Simulation summary

Within HISS+SOC, the (010) surface of MgCd2STe2 (space group Cm) (8.8 Å film) is found to have a VBM depth below vacuum of 6.37 eV.
Within sX-LDA, cubic H6PtRb2(110) (space group #225) (8.9 Å thin film) is found to have a VBM depth below vacuum of 5.97 eV.